{"compound": "EtCpH adsorbed on Rh(211)", "system": "EtCpH: 1-ethylcyclopentadiene", "method": "r²SCAN+rVV10//rev-vdW-DF2", "remark": "the same calculation in rev-vdW-DF2 missed its lab check on binding energies; the slab's lower magnetic state isn't used", "harmonic free energy of adsorption at 10 Pa (200 °C) [eV]": -1.94, "harmonic free energy of adsorption at 10 Pa (300 °C) [eV]": -1.65, "harmonic free energy of adsorption at 10 Pa (400 °C) [eV]": -1.36}
{"compound": "ring fragment cyclo[CH(SiCl3)CHCHCHCH] bound to the Si-terminated (111) surface of C54-type TiSi2", "method": "optB88-vdW//rev-vdW-DF2", "remark": "the same calculation in rev-vdW-DF2 missed its lab check on binding energies", "harmonic free energy of adsorption at 10 Pa (200 °C) [eV]": 0.58, "harmonic free energy of adsorption at 10 Pa (300 °C) [eV]": 0.88, "harmonic free energy of adsorption at 10 Pa (400 °C) [eV]": 1.18}
{"compound": "Cu(hfac)(cod) adsorbed on Al-terminated θ-CuAl2(001)", "system": "cod: 1,5-cyclooctadiene, hfac: hexafluoroacetylacetonate", "method": "optB88-vdW//rev-vdW-DF2", "remark": "the same calculation in rev-vdW-DF2 missed its lab check on binding energies; a bond is so stretched that an adsorbate may be little more than its pieces; some starts fell apart, so it may be short-lived", "harmonic free energy of adsorption at 10 Pa (200 °C) [eV]": -1.94, "harmonic free energy of adsorption at 10 Pa (300 °C) [eV]": -1.62, "harmonic free energy of adsorption at 10 Pa (400 °C) [eV]": -1.31}
{"compound": "ZnF2 adsorbed on W(110)", "method": "RPBE//rev-vdW-DF2", "remark": "the same calculation in rev-vdW-DF2 missed its lab check on binding energies; an adsorbate has partly split; some starts fell apart, so it may be short-lived", "harmonic free energy of adsorption at 10 Pa (200 °C) [eV]": -0.78, "harmonic free energy of adsorption at 10 Pa (300 °C) [eV]": -0.56, "harmonic free energy of adsorption at 10 Pa (400 °C) [eV]": -0.35}
{"compound": "CH3CH2CH3 adsorbed on Al/Co-terminated CoAl(110)", "method": "rev-vdW-DF2", "remark": "this method missed its lab check on binding energies", "harmonic free energy of adsorption at 10 Pa (200 °C) [eV]": 0.72, "harmonic free energy of adsorption at 10 Pa (300 °C) [eV]": 0.94, "harmonic free energy of adsorption at 10 Pa (400 °C) [eV]": 1.16}
{"compound": "surface-bound SiHF3 on silicon-terminated TaSi2(10-12)", "method": "r²SCAN+rVV10//rev-vdW-DF2", "remark": "the same calculation in rev-vdW-DF2 missed its lab check on binding energies; some starts fell apart, so it may be short-lived", "harmonic free energy of adsorption at 10 Pa (200 °C) [eV]": 0.83, "harmonic free energy of adsorption at 10 Pa (300 °C) [eV]": 1.04, "harmonic free energy of adsorption at 10 Pa (400 °C) [eV]": 1.25}
{"compound": "SiH3OH_ads on molybdenum (111)", "method": "rev-vdW-DF2", "remark": "this method missed its lab check on binding energies", "harmonic free energy of adsorption at 10 Pa (200 °C) [eV]": -0.63, "harmonic free energy of adsorption at 10 Pa (300 °C) [eV]": -0.38, "harmonic free energy of adsorption at 10 Pa (400 °C) [eV]": -0.13}
{"compound": "Mo/N-terminated β-Mo2N(001) with adsorbed CH3CCH", "method": "rev-vdW-DF2", "remark": "this method missed its lab check on binding energies", "harmonic free energy of adsorption at 10 Pa (200 °C) [eV]": -1.50, "harmonic free energy of adsorption at 10 Pa (300 °C) [eV]": -1.22, "harmonic free energy of adsorption at 10 Pa (400 °C) [eV]": -0.94}
{"compound": "NO adsorbed on Si-terminated tetragonal MoSi2(112)", "method": "optB88-vdW//rev-vdW-DF2", "remark": "the same calculation in rev-vdW-DF2 missed its lab check on binding energies; the surface itself rearranges", "harmonic free energy of adsorption at 10 Pa (200 °C) [eV]": -1.31, "harmonic free energy of adsorption at 10 Pa (300 °C) [eV]": -1.04, "harmonic free energy of adsorption at 10 Pa (400 °C) [eV]": -0.78}
{"compound": "CF2O_ads on ruthenium (0001)", "method": "r²SCAN+rVV10//rev-vdW-DF2", "remark": "the same calculation in rev-vdW-DF2 missed its lab check on binding energies; some starts fell apart, so it may be short-lived", "harmonic free energy of adsorption at 10 Pa (200 °C) [eV]": 0.14, "harmonic free energy of adsorption at 10 Pa (300 °C) [eV]": 0.40, "harmonic free energy of adsorption at 10 Pa (400 °C) [eV]": 0.66}
{"compound": "Al(MeCp)I2 adsorbed on Al/Sc-terminated Al3Sc(111)", "method": "r²SCAN+rVV10//rev-vdW-DF2", "remark": "the same calculation in rev-vdW-DF2 missed its lab check on binding energies", "harmonic free energy of adsorption at 10 Pa (200 °C) [eV]": -1.05, "harmonic free energy of adsorption at 10 Pa (300 °C) [eV]": -0.77, "harmonic free energy of adsorption at 10 Pa (400 °C) [eV]": -0.50}
{"compound": "cyclo[C(CH2CH3)(SiH3)CHCHCHCH]/CsCl-type RuSi(110) (Ru/Si termination)", "method": "optB88-vdW//rev-vdW-DF2", "remark": "the same calculation in rev-vdW-DF2 missed its lab check on binding energies", "harmonic free energy of adsorption at 10 Pa (200 °C) [eV]": -0.65, "harmonic free energy of adsorption at 10 Pa (300 °C) [eV]": -0.33, "harmonic free energy of adsorption at 10 Pa (400 °C) [eV]": -0.01}
{"compound": "Zn(C2H5)(acac)/Co(0001) adsorption system", "system": "acac: acetylacetonate", "method": "rev-vdW-DF2", "remark": "this method missed its lab check on binding energies; a bond is so stretched that an adsorbate may be little more than its pieces; some starts fell apart, so it may be short-lived", "harmonic free energy of adsorption at 10 Pa (200 °C) [eV]": -0.31, "harmonic free energy of adsorption at 10 Pa (300 °C) [eV]": -0.01, "harmonic free energy of adsorption at 10 Pa (400 °C) [eV]": 0.29}
{"compound": "surface-bound SiHI3 on silicon-terminated Mo3Si(110)", "method": "rev-vdW-DF2", "remark": "this method missed its lab check on binding energies", "harmonic free energy of adsorption at 10 Pa (200 °C) [eV]": -0.95, "harmonic free energy of adsorption at 10 Pa (300 °C) [eV]": -0.68, "harmonic free energy of adsorption at 10 Pa (400 °C) [eV]": -0.42}
{"compound": "O3 adsorbed on Cu(111)", "method": "r²SCAN+rVV10//rev-vdW-DF2", "remark": "the same calculation in rev-vdW-DF2 missed its lab check on binding energies; some starts fell apart, so it may be short-lived", "harmonic free energy of adsorption at 10 Pa (200 °C) [eV]": -1.75, "harmonic free energy of adsorption at 10 Pa (300 °C) [eV]": -1.50, "harmonic free energy of adsorption at 10 Pa (400 °C) [eV]": -1.25}
{"compound": "surface-bound CO on aluminum-terminated Al3Ti(110)", "method": "r²SCAN+rVV10//rev-vdW-DF2", "remark": "the same calculation in rev-vdW-DF2 missed its lab check on binding energies", "harmonic free energy of adsorption at 10 Pa (200 °C) [eV]": -0.15, "harmonic free energy of adsorption at 10 Pa (300 °C) [eV]": 0.08, "harmonic free energy of adsorption at 10 Pa (400 °C) [eV]": 0.31}